[PET-OMAD-S (machine-learned potential)] trigonal Al2BInP4 in P3m1, -0.75% uniaxial strain along [0001]: ΔE vs. the undeformed cell = 0.605 meV atom⁻¹, uniaxial stress (tension positive) = -1.351 GPa